bilayer of boron phosphide on MoSSe (S-Mo-Se from the bottom) in AbA Cb stacking, site order bottom to top, uppercase = anion, coherently strained layers
functional: rev-vdW-DF2 with spin-orbit coupling
remark: not checked against measurements
valence band maximum relative to the vacuum above (at K): -5.077 eV
share of the valence band maximum on layer 1 from the bottom: 80 %
share of the valence band maximum on layer 2 from the bottom: 20 %
conduction band minimum relative to the vacuum above (at K): -4.441 eV
share of the conduction band minimum on layer 1 from the bottom: 4 %
share of the conduction band minimum on layer 2 from the bottom: 96 %

single-layer GaSe-structured AlS atop a polar single layer of α-In₂Se₃-structured Ga₂S₃, 1×1 on 1×1 supercells, polar layer strained to fit, its dipole pointing away from the GaSe-type AlS on its sixfold side
functional: HSE06 on r2SCAN+rVV10 geometries
remark: not checked against measurements
valence band maximum relative to the vacuum above (at 0.37 of the way from Γ to K): -6.699 eV
share of the valence band maximum on layer 1 from the bottom: 6 %
share of the valence band maximum on layer 2 from the bottom: 94 %
conduction band minimum relative to the vacuum above (at M): -4.711 eV
share of the conduction band minimum on layer 1 from the bottom: 98 %
share of the conduction band minimum on layer 2 from the bottom: 2 %

a bilayer of MoSiGeN4 (N-Si-N-Mo-N-Ge-N from the bottom) on WSi2N4 in AbBcBbA CbBaBbC stacking, sites lettered from the bottom, anions in capitals, strained to a common lattice
functional: rev-vdW-DF2
remark: not checked against measurements
valence band maximum relative to the vacuum above: -5.844 eV
conduction band minimum relative to the vacuum above: -4.522 eV

a 6-layer stack of MoS2 in AbA CaC AbA BcB AbA BcB stacking, sites lettered from the bottom, anions in capitals
functional: HSE06 on r2SCAN+rVV10 geometries
remark: not checked against measurements
valence band maximum relative to the vacuum above (at Γ): -5.774 eV
share of the valence band maximum on layer 1 from the bottom: 1 %
share of the valence band maximum on layer 2 from the bottom: 8 %
share of the valence band maximum on layer 3 from the bottom: 25 %
share of the valence band maximum on layer 4 from the bottom: 38 %
share of the valence band maximum on layer 5 from the bottom: 22 %

bilayer of BiTeCl (Te-Bi-Cl from the bottom) in AbC BcA stacking, stacking listed bottom to top, anions in uppercase
functional: optB86b-vdW
remark: not checked against measurements
valence band maximum relative to the vacuum above: -6.976 eV
conduction band minimum relative to the vacuum above: -5.998 eV

an antiparallel bilayer of H-WTe2 on SnS2 in AbC BaB stacking, sites lettered from the bottom, anions in capitals, strained to a common lattice
functional: optB86b-vdW
remark: not checked against measurements; rough, as the gap is nearly or fully closed
valence band maximum relative to the vacuum above: -4.929 eV
conduction band minimum relative to the vacuum above: -4.948 eV

2L WGe₂N₄ (parallel, AbBcBbA BcCaCcB), stacking listed bottom to top, anions in uppercase
functional: DFT (LDA)
remark: not checked against measurements
valence band maximum relative to the vacuum above: -5.323 eV
conduction band minimum relative to the vacuum above: -4.214 eV

bilayer of GaSe-type Ga2SSe (Se-Ga-Ga-S from the bottom) on PtSe2 in AbC BaaB stacking, site order bottom to top, uppercase = anion, coherently strained layers
functional: DFT (LDA)
remark: not checked against measurements
valence band maximum relative to the vacuum above: -5.637 eV
conduction band minimum relative to the vacuum above: -4.589 eV

3-layer stack of α-In2Se3-type In2S3 (fourfold side up) in AcBbA BaCcB CbAaC stacking, stacking listed bottom to top, anions in uppercase
functional: rev-vdW-DF2 with spin-orbit coupling
remark: not checked against measurements; rough, as the gap is nearly or fully closed
valence band maximum relative to the vacuum above (at 0.29 of the way from Γ to M): -4.414 eV
share of the valence band maximum on layer 1 from the bottom: 100 %
share of the valence band maximum on layer 2 from the bottom: 0.00 %
share of the valence band maximum on layer 3 from the bottom: 0.00 %
conduction band minimum relative to the vacuum above (at 0.11 of the way from Γ to K): -4.455 eV
share of the conduction band minimum on layer 1 from the bottom: 99 %

antiparallel GaSe-type AlSe/PtSe₂ heterobilayer (AlSe on top) in AbC/BaaB stacking, site order bottom to top, uppercase = anion, coherently strained layers
functional: optB86b-vdW
remark: not checked against measurements
valence band maximum relative to the vacuum above: -5.484 eV
conduction band minimum relative to the vacuum above: -4.300 eV

monolayer CuInP₂Se₆ with a CuInP₂S₆-type structure, biaxially strained by -1%, optimized starting from a polar structure, up-polarized
functional: DFT-r2SCAN
remark: not checked against measurements
valence band maximum relative to the vacuum above: -5.548 eV
conduction band minimum relative to the vacuum above: -4.083 eV

2L WSi₂N₄ (parallel, AbBcBbA BcCaCcB), ε_xx = ε_yy = -4%, atomic planes listed from the bottom, A/B/C for anions and a/b/c for cations
functional: rev-vdW-DF2 with spin-orbit coupling
remark: not checked against measurements
valence band maximum relative to the vacuum above (at K): -5.574 eV
share of the valence band maximum on layer 1 from the bottom: 100 %
share of the valence band maximum on layer 2 from the bottom: 0.00 %
conduction band minimum relative to the vacuum above (at M): -3.238 eV
share of the conduction band minimum on layer 1 from the bottom: 8 %
share of the conduction band minimum on layer 2 from the bottom: 92 %

AbC BcA stacking configuration of the parallel MgCl₂-on-SnS₂ bilayer, site order bottom to top, uppercase = anion, coherently strained layers
functional: rev-vdW-DF2
remark: not checked against measurements
valence band maximum relative to the vacuum above: -6.819 eV
conduction band minimum relative to the vacuum above: -5.357 eV

parallel bilayer GaSe with AbbA BccB stacking, compressed along the stacking direction at 8 GPa, stacking written bottom first, anions in caps
functional: HSE06 on r2SCAN+rVV10 geometries
remark: not checked against measurements
valence band maximum relative to the vacuum above (at 0.14 of the way from Γ to K): -5.534 eV
share of the valence band maximum on layer 1 from the bottom: 49 %
share of the valence band maximum on layer 2 from the bottom: 51 %
conduction band minimum relative to the vacuum above (at M): -3.563 eV
share of the conduction band minimum on layer 1 from the bottom: 52 %
share of the conduction band minimum on layer 2 from the bottom: 48 %

WSSe/WSSe bilayer (AbA BcB, bottom layer Se-W-S, top layer S-W-Se, both read upward), ε_xx = ε_yy = -2%, atomic planes listed from the bottom, A/B/C for anions and a/b/c for cations
functional: rev-vdW-DF2 with spin-orbit coupling
remark: not checked against measurements
valence band maximum relative to the vacuum above (at Γ): -4.878 eV
share of the valence band maximum on layer 1 from the bottom: 47 %
share of the valence band maximum on layer 2 from the bottom: 53 %
conduction band minimum relative to the vacuum above (at 0.53 of the way from Γ to K): -3.825 eV
share of the conduction band minimum on layer 1 from the bottom: 62 %
share of the conduction band minimum on layer 2 from the bottom: 38 %

bilayer of α-In2Se3-type Al2Te3 (fourfold side down) on α-In2Se3-type Al2Te3 (fourfold side up) in AcBbA BaAcB stacking, stacking listed bottom to top, anions in uppercase
functional: optB86b-vdW
remark: not checked against measurements
valence band maximum relative to the vacuum above: -5.667 eV
conduction band minimum relative to the vacuum above: -4.899 eV

3-layer stack of α-In2Se3-type Ga2Se3 (fourfold side down) in AbBcA BaAcB AbBcA stacking, stacking listed bottom to top, anions in uppercase
functional: optB86b-vdW
remark: not checked against measurements; rough, as the gap is nearly or fully closed
valence band maximum relative to the vacuum above: -6.146 eV
conduction band minimum relative to the vacuum above: -6.266 eV

bilayer of H-WSTe (S-W-Te from the bottom) in AbA BcB stacking, stacking listed bottom to top, anions in uppercase
functional: rev-vdW-DF2
remark: not checked against measurements; rough, as the gap is nearly or fully closed
valence band maximum relative to the vacuum above: -3.406 eV
conduction band minimum relative to the vacuum above: -3.258 eV

6-layer stack of BN in Ab Bc Ca Ab Ca Ab stacking, stacking listed bottom to top, anions in uppercase
functional: rev-vdW-DF2
remark: not checked against measurements
valence band maximum relative to the vacuum above: -5.622 eV
conduction band minimum relative to the vacuum above: -1.649 eV

a bilayer of WSiGeN4 (N-Si-N-W-N-Ge-N from the bottom) in AbBcBbA BcCaCcB stacking, sites lettered from the bottom, anions in capitals
functional: DFT (LDA)
remark: not checked against measurements
valence band maximum relative to the vacuum above: -5.673 eV
conduction band minimum relative to the vacuum above: -4.419 eV

a bilayer of PtSSe (Se-Pt-S from the bottom) on PtSSe (S-Pt-Se from the bottom) in AbC AbC stacking, sites lettered from the bottom, anions in capitals
functional: rev-vdW-DF2 with spin-orbit coupling
remark: not checked against measurements
valence band maximum relative to the vacuum above (at 0.24 of the way from Γ to K): -6.061 eV
share of the valence band maximum on layer 1 from the bottom: 50 %
share of the valence band maximum on layer 2 from the bottom: 50 %
conduction band minimum relative to the vacuum above (at 0.52 of the way from Γ to M): -5.269 eV
share of the conduction band minimum on layer 1 from the bottom: 50 %
share of the conduction band minimum on layer 2 from the bottom: 50 %

a parallel bilayer of CdI2-type ZnCl2 in AbC BcA stacking, sites lettered from the bottom, anions in capitals
functional: r2SCAN+rVV10
remark: not checked against measurements
valence band maximum relative to the vacuum above (at 0.19 of the way from Γ to M): -8.144 eV
share of the valence band maximum on layer 1 from the bottom: 50 %
share of the valence band maximum on layer 2 from the bottom: 50 %
conduction band minimum relative to the vacuum above (at M): -3.009 eV
share of the conduction band minimum on layer 1 from the bottom: 50 %
share of the conduction band minimum on layer 2 from the bottom: 50 %

2D SiGeS₂ (SnS prototype), top Si+S, bottom Ge+S, optimized after seeding polar displacements
functional: PBEsol with spin-orbit coupling
remark: not checked against measurements; another form is lower than the polar one
valence band maximum relative to the vacuum above (at 0.78 of the way from Γ to X): -5.363 eV
conduction band minimum relative to the vacuum above (at 0.78 of the way from Γ to Y): -4.211 eV

NbOI₂-type TaOClI monolayer, Cl/I bridge-ordered, metals dimerized across Cl, optimized after seeding polar displacements
functional: r2SCAN+rVV10
remark: not checked against measurements; it has no polar well
valence band maximum relative to the vacuum above (at X): -5.761 eV
conduction band minimum relative to the vacuum above (at Y): -4.631 eV

bilayer of GaSe-type GaInS2 (S-Ga-In-S from the bottom) in AbbA BaaB stacking, stacking listed bottom to top, anions in uppercase
functional: r2SCAN+rVV10
remark: not checked against measurements
valence band maximum relative to the vacuum above (at 0.21 of the way from Γ to K): -6.681 eV
share of the valence band maximum on layer 1 from the bottom: 23 %
share of the valence band maximum on layer 2 from the bottom: 77 %
conduction band minimum relative to the vacuum above (at Γ): -4.807 eV
share of the conduction band minimum on layer 1 from the bottom: 85 %
share of the conduction band minimum on layer 2 from the bottom: 15 %

a parallel bilayer of H-WTe2 on ZrS2 in AbC AbA stacking, sites lettered from the bottom, anions in capitals, strained to a common lattice
functional: rev-vdW-DF2
remark: not checked against measurements; rough, as the gap is nearly or fully closed
valence band maximum relative to the vacuum above: -4.968 eV
conduction band minimum relative to the vacuum above: -4.990 eV

monolayer PbSnSeTe adopting the SnS structure, with Sn and Se located above Pb and Te, optimized after seeding polar displacements
functional: DFT-PBEsol
remark: not checked against measurements
valence band maximum relative to the vacuum above: -4.528 eV
conduction band minimum relative to the vacuum above: -3.614 eV

bilayer of GaSe-type GaInTe2 (Te-Ga-In-Te from the bottom) in AbbA BccB stacking, stacking listed bottom to top, anions in uppercase
functional: rev-vdW-DF2 with spin-orbit coupling
remark: not checked against measurements
valence band maximum relative to the vacuum above (at 0.12 of the way from Γ to K): -5.126 eV
share of the valence band maximum on layer 1 from the bottom: 38 %
share of the valence band maximum on layer 2 from the bottom: 62 %
conduction band minimum relative to the vacuum above (at Γ): -4.467 eV
share of the conduction band minimum on layer 1 from the bottom: 53 %
share of the conduction band minimum on layer 2 from the bottom: 47 %

parallel-stacked bilayer MgI₂ (AbC AbC), stacking listed bottom to top, anions in uppercase
functional: rev-vdW-DF2 with spin-orbit coupling
remark: not checked against measurements
valence band maximum relative to the vacuum above (at Γ): -6.169 eV
share of the valence band maximum on layer 1 from the bottom: 50 %
share of the valence band maximum on layer 2 from the bottom: 50 %
conduction band minimum relative to the vacuum above (at M): -2.957 eV
share of the conduction band minimum on layer 1 from the bottom: 50 %
share of the conduction band minimum on layer 2 from the bottom: 50 %

a bilayer of PtSSe (Se-Pt-S from the bottom) on PtS2 in AbC AcB stacking, sites lettered from the bottom, anions in capitals, strained to a common lattice
functional: optB86b-vdW
remark: not checked against measurements
valence band maximum relative to the vacuum above: -6.244 eV
conduction band minimum relative to the vacuum above: -5.284 eV

a bilayer of BiTeI (I-Bi-Te from the bottom) on BiTeI (Te-Bi-I from the bottom) in AbC AcB stacking, sites lettered from the bottom, anions in capitals
functional: r2SCAN+rVV10
remark: not checked against measurements
valence band maximum relative to the vacuum above (at 0.24 of the way from Γ to K): -5.775 eV
share of the valence band maximum on layer 1 from the bottom: 49 %
share of the valence band maximum on layer 2 from the bottom: 51 %
conduction band minimum relative to the vacuum above (at Γ): -4.045 eV
share of the conduction band minimum on layer 1 from the bottom: 50 %
share of the conduction band minimum on layer 2 from the bottom: 50 %

a bilayer of PtSSe (Se-Pt-S from the bottom) on H-MoTe2 in AbA BcA stacking, sites lettered from the bottom, anions in capitals, strained to a common lattice
functional: optB86b-vdW
remark: not checked against measurements
valence band maximum relative to the vacuum above: -6.051 eV
conduction band minimum relative to the vacuum above: -5.025 eV